Computed values

| Formula | Space group | System | Theory | Remark | Result |
|---|---|---|---|---|---|
| C4H8N10O8 | P-1 | - | vdW-DF2 | doubtful | hole mass (harmonic mean over directions) 5.460 m_e |
| LaGaN2 | No. 152 | - | TASK | - | hole mass (harmonic mean over directions) 1.196 m_e |
| CuAgC4N6 | No. 38 | -1% biaxial strain in the (001) plane | DFT (r2SCAN) | doubtful | hole mass (harmonic mean over directions) 6.744 m_e |
| Ba2SrTi3O9 | No. 8 | +1.5% shear strain between [001] and [100] | DFT-PBEsol | doubtful | hole mass (harmonic mean over directions) 1.307 m_e |
| AgGaSe2 | Ibam | - | DFT (LDA) | - | hole mass (harmonic mean over directions) 0.867 m_e |
| Na2CdBr4 | No. 65 | - | DFT-PBEsol | doubtful | hole mass (harmonic mean over directions) 1.868 m_e |
| MgGa2Se2S2 | No. 5 | on the lattice of MgAl2Se2S2 | DFT (r2SCAN) | doubtful | hole mass (harmonic mean over directions) 0.862 m_e |
| C4H5N3Se | No. 2 | - | DFT (LDA) | - | hole mass (harmonic mean over directions) 4.041 m_e |
| ZrMo2S8 | No. 164 | - | TASK | - | hole mass (harmonic mean over directions) 0.760 m_e |
| ScGaB2O6 | No. 148 | - | DFT-PBEsol | - | hole mass (harmonic mean over directions) 2.025 m_e; shear modulus (Hill average) 93.68 GPa; Young's modulus (Hill average) 240.7 GPa; elastic constant C11 380.7 GPa; elastic constant C12 143.8 GPa |
| W3Se2Te4 | No. 156 | -0.8% uniaxial strain along [1-100] | DFT (LDA) | - | hole mass (harmonic mean over directions) 0.656 m_e |
| Cd5Mg3S7Te | No. 8 | - | DFT (r2SCAN) | - | hole mass (harmonic mean over directions) 0.551 m_e; median energy of the optical transitions 6.346 eV |
| N | No. 71 | - | HSE06+D3 | doubtful | hole mass (harmonic mean over directions) 5.730 m_e |
| Au2CdGeS4 | Pmn21 | - | WC | doubtful | hole mass (harmonic mean over directions) 0.740 m_e |
| Mg4ZnSeTe4 | No. 8 | +2.25% biaxial strain in the (001) plane, other dimensions held | hybrid DFT (HSE06) | doubtful | hole mass (harmonic mean over directions) 0.422 m_e |
| Ba2Ag2O2Se | No. 71 | - | DFT (r2SCAN) | - | hole mass (harmonic mean over directions) 0.963 m_e |
| Mo3S4Se2 | No. 8 | +3% biaxial strain in the (001) plane, other dimensions held | OFR2 | - | hole mass (harmonic mean over directions) 0.855 m_e |
| y-Y2Si2O7 | - | +2% biaxial strain in the (001) plane, other dimensions held | DFT (r2SCAN) | doubtful | hole mass (harmonic mean over directions) 5.297 m_e |
| Sr6N2BiP | No. 225 | - | optB88-vdW | doubtful: the gap is so narrow that the bands may be inverted | hole mass (harmonic mean over directions) 0.171 m_e |
| cubic double perovskite Pb2ScNbO6 | - | - | MS2 | - | hole mass (harmonic mean over directions) 0.459 m_e |
| YGe3O6H3 | No. 160 | - | mBJ | - | hole mass (harmonic mean over directions) 3.114 m_e |
| Al4N3P | No. 8 | - | TASK | - | hole mass (harmonic mean over directions) 0.400 m_e; median energy of the optical transitions 8.279 eV |
| XeBr2 | I4/mmm | - | DFT (LDA) | doubtful | hole mass (harmonic mean over directions) 2.148 m_e |
| Cd2CrAl3O8 | No. 166 | on the lattice of Zn2CrAl3O8 | DFT (r2SCAN) | doubtful | hole mass (harmonic mean over directions) 7.688 m_e |
| Ag3PS4 | No. 31 | -3.6% uniaxial strain along [010], other dimensions held | GLLB-SC | - | hole mass (harmonic mean over directions) 1.051 m_e |
| NaInGeS4 | I-4 | - | DFT (r2SCAN) | - | hole mass (harmonic mean over directions) 0.956 m_e |
| LiZrRhSi | No. 216 | - | DFT (LDA) | doubtful | hole mass (harmonic mean over directions) 0.929 m_e |
| RuN3O3I | No. 186 | - | r2SCAN+D3(BJ) | doubtful | hole mass (harmonic mean over directions) 3.461 m_e |
| Bi2Ge2O7 | No. 227 | +2.4% uniaxial strain along [001], other dimensions held | DFT (r2SCAN) | - | hole mass (harmonic mean over directions) 2.591 m_e; energy relative to the unstrained cell 6.226 meV/atom; uniaxial stress, positive in tension 7.264 GPa |
| BaSrAl2F10 | C2 | - | hybrid DFT (HSE06) | doubtful | hole mass (harmonic mean over directions) 7.024 m_e |
| NiMoF6 | R-3 | - | DFT (r2SCAN) | - | hole mass (harmonic mean over directions) 4.928 m_e; largest spin moment on one atom 1.732 μB |
| Ba3ZnAs2O | No. 123 | at 0.5 GPa | DFT (r2SCAN) | - | hole mass (harmonic mean over directions) 0.333 m_e; median energy of the optical transitions 4.293 eV |